Simulation summary

InGaZnO4 with an amorphous structure, Ga atom (bonded to 4 O; 3.76 Å from the defect) at an O vacancy holding two H (charge 0; as two H on metals; the missing O was bonded to 1 Ga and 2 Zn; nearest metals Zn at 1.5 Å, Zn at 2.7 Å, Zn at 2.8 Å, Zn at 3.5 Å and Ga at 3.5 Å) / LAK on r²SCAN geometries (remark: such values missed their lab check; a learned potential made the glass; the structure isn't a minimum in HSE06; includes a lasting rearrangement of the glass) / ⁷¹Ga C_Q: 7.2 MHz